First-principles data

DFT-LDA predicts that the nickel platinum silicide Ni2PtSi6 in Immm has a shear modulus of 41 GPa and a Young's modulus of 113 GPa.
HSEsol predicts that Cs14Ag7Bi6AuCl42 in P-1 has a volume of 30.4 Å³/atom.
r²SCAN+U+rVV10 predicts that CoHPO3·H2O in Pmn21 has an exfoliation energy of 13.5 meV/Å².
r2SCAN meta-GGA predicts that the (210) surface of Ca3AlO in Pm-3m has a work function of 2.77 eV.
r²SCAN+rVV10 gives CsInB2N2 in P-6m2 a density of 3.64 g/cm³, an energy above competing phases of 63 meV/atom, a cohesive energy of 5.23 eV/atom and a states at Fermi level of 0.35 per eV per atom.
DFT (PBEsol) gives Hf6O11(CO3) in P-1 a formation energy of -3.21 eV/atom.
r2SCAN meta-GGA predicts that MnNiGe in P-62m has a formation energy of -0.34 eV/atom.
r2SCAN meta-GGA gives ZrW4Al intermetallic in P4/nmm a shear modulus of 82 GPa and a Young's modulus of 216 GPa.
HSE06 hybrid DFT predicts that Pt3Se2S4 in P3m1 has a calculated band gap of 0.76 eV.
r²SCAN+rVV10 gives K2VSbSe2S3 in Ama2 a magnetic moment of 0.00 μB/atom.
r²SCAN+rVV10 gives Cu2BeSiTe4 in Pc a bulk modulus of 62 GPa.
r2SCAN meta-GGA gives the He interstitial (He_i) in NaCl-type LaO a binding energy of one added He atom of -1.79 eV, a volume that one added He atom takes up of 5.7 Å³ and a change of the cell's net moment with one He atom added of 0.00 μB.
r2SCAN meta-GGA predicts that Mo3(P2O7)2 in P-1 has a calculated band gap of 1.91 eV.
r²SCAN+rVV10 predicts that K2SnO3 in Pnma has a magnetic moment of 0.00 μB/atom.
r²SCAN+rVV10 predicts that (CH4)8(CS2) in C2 has a density of 0.80 g/cm³, an energy above competing phases of 20 meV/atom and a cohesive energy of 3.71 eV/atom.
r2SCAN meta-GGA predicts that YTi3O6 in P-1 has a density of 4.47 g/cm³, an energy above competing phases of 72 meV/atom and a cohesive energy of 6.82 eV/atom.
HSE06 hybrid DFT predicts that Ca3GeSi2O9 in P-1 has a calculated band gap of 6.26 eV.
r2SCAN meta-GGA predicts that LuIn3 intermetallic in Pm-3m has a shear modulus of 25 GPa and a Young's modulus of 65 GPa.
r2SCAN meta-GGA predicts that BaTh(BO3)2 in R-3 has a shear modulus of 29 GPa and a Young's modulus of 77 GPa.
DFT (PBEsol) gives Ca2(C2)(CN2) in C2/m a formation energy of -0.49 eV/atom.
HSE06+D3 predicts that the cobalt oxide CoO2 in R-3m has a calculated band gap of 2.18 eV.
r2SCAN meta-GGA gives B2 LiHg a bulk modulus of 36 GPa.
r2SCAN meta-GGA gives the (112) surface of ScFePd2 in I4/mmm a work function of 3.91 eV.
HSE06 hybrid DFT gives the barium aluminum niobium oxide Ba2AlNbO6 in Pmc2_1 a calculated least direct gap of 4.86 eV and a calculated band gap with spin-orbit coupling of 4.85 eV.